Computed values

| Crystal | Space group | System | Theory | Theoretical E_gap [eV] |
|---|---|---|---|---|
| AlBN2 | #160 | at 3 GPa | B1WC | 4.40 |